First-principles data

Within HSE06@PBE, Cd3SeTe2(100) surface (space group Imm2) (film 9.0 angstroms in thickness) is found to have a calculated lowest direct band-gap energy E_dir of 2.160 eV.
Within HSE06+D4, PbSb2O6-type CaSb2O6 (space group P-31m) is found to have a calculated largest energy gap near the Fermi level of 4.782 eV and a calculated energy gap between occupied and unoccupied states of 4.782 eV. As measured, it has a band gap of 3.6 eV (layered structure).
Within GFN1-xTB (tight binding), SnC2Si9 (space group P3) is found to have a mean atomic volume of 18.2 Å^3/atom.
Within DFT (PBE), a (110) film of Sn (about 10 Å thick, with In for the outermost Sn) is found to have a work function Φ of 3.95 eV.
A sheet of SnZrSe4 (space group P2/m) (1L) was studied in PET-OMat-S (machine-learned potential) (remark: doubtful: it includes the strain energy of another functional's geometry), where its heat of formation equals -0.80 eV atom⁻¹.
Within r2SCAN meta-GGA, Ni4As3Bi(100) surface (space group Imm2) (film 3.7 angstroms in thickness) is found to have an electronic density of states near the Fermi level (within about 0.2 eV) of 0.475 states/eV per atom.
Within PET-MAD-S 1.6 (machine-learned potential), ordered PdSn0.5Ge0.5 (space group Pmn21) is found to have a Hill shear modulus of 33.44 GPa, an aggregate Young's modulus Y (VRH) of 90.97 GPa, a Hill-averaged Poisson ratio of 0.360, an isotropic aggregate VP of 4.032 km s⁻¹, a S-wave velocity of the polycrystalline material of 1.884 km s⁻¹ and a ΘD (elastic) of 241.8 K.
half-Heusler CdLiP (space group F-43m) was studied in PET-OMAD-S+D3(BJ) (machine-learned potential), where its highest Γ-point phonon frequency of the simulation cell equals 345.3 cm⁻¹.